Computed values

r2SCAN+rVV10 gives Ga2S3 (Imm2) a magnetic moment of 0.0 Bohr magnetons per atom.

r2SCAN+rVV10 predicts that the (10-17) surface plane of PbGe4Te5 (R3m) has a surface formation energy of 0.4 J m⁻².